Simulation summary

SiO2 (space group Ama2) by DFT-HSE06 → calculated band-gap energy 7.48 eV [lab value: SiO2 (phase not stated): band gap 9.0 eV (indirect)]